According to HSE06+D3, TaTe7S16 (R-3m) has a net magnetization of 0.03 μ_B/atom.